Computed values

1. wurtzite beryllium oxide (P6_3mc), In on the Be site, defect charge of +1: PBEsol (partly with r²SCAN force constants) + T-matrix (remark: not checked against measurements; the defect's scattering is probably a little low; a weak resonance can come from the cell's size; from a small supercell, whose images affect the defect strongly) phonon-scattering resonance frequency f_res 3.5 THz
2. rock-salt magnesium oxide, Er on the Mg site, defect charge of +1: PBEsol (partly with r²SCAN force constants) + T-matrix (remark: not checked against measurements; the defect's scattering is probably a little low; a weak resonance can come from the cell's size) phonon-scattering resonance frequency f_res 3.7 THz
3. 4H-SiC (P63mc), Bi on C's site, 4H polytype, hexagonal (h) C site, charge +1: r²SCAN + T-matrix (remark: not checked against measurements; the defect's scattering is probably a little low; a weak resonance can come from the cell's size) phonon-scattering resonance frequency f_res 3.1 THz
4. β-gallium(III) oxide, Cu interstitial defect, defect charge of +1: HSE06 (partly with r²SCAN force constants) + T-matrix (remark: not checked against measurements; the defect's scattering is probably a little low; a weak resonance can come from the cell's size) phonon-scattering resonance frequency f_res 1.9 THz
5. cubic boron arsenide (F-43m), Zn on the B site, defect charge of -1: HSE06 (partly with r²SCAN force constants) + T-matrix (remark: not checked against measurements) phonon-scattering resonance frequency f_res 3.5 THz
6. 2H-aluminum nitride, Ir on the Al site, defect charge of +2: HSE06 (partly with r²SCAN force constants) + T-matrix (remark: not checked against measurements; the defect's scattering is probably a little low; a weak resonance can come from the cell's size; from a small supercell, whose images affect the defect strongly) phonon-scattering resonance frequency f_res 2.2 THz
7. diamond cubic Si (Fd-3m), Zn on Si's site, neutral, 2 unpaired electrons: PBEsol (partly with r²SCAN force constants) + T-matrix (remark: not checked against measurements; leaves out scattering by the defect's spin or reorientation; rough, as its electronic state depends on the k-points) phonon-scattering resonance frequency f_res 2.6 THz
8. zinc-blende gallium arsenide, Hf on the Ga site, defect charge of +1: PBEsol (partly with r²SCAN force constants) + T-matrix (remark: not checked against measurements; the defect's scattering is probably a little low; a weak resonance can come from the cell's size; from a small supercell, whose images affect the defect strongly) phonon-scattering resonance frequency f_res 1.5 THz